- Al(hfac)I2 adsorbed on Al/Cu-terminated η2-CuAl(001) (axes b < c < a), hfac: hexafluoroacetylacetonate: rev-vdW-DF2 shortest adsorbate-to-substrate I–Al bond distance 2.82 Å, shortest adsorbate-to-substrate O–Al bond distance 1.96 Å, shortest adsorbate-to-substrate C–Al bond distance 2.22 Å, longest intra-adsorbate Al-I bond length 2.60 Å, longest intra-adsorbate Al-O bond length 1.85 Å, longest intra-adsorbate O-C bond length 1.48 Å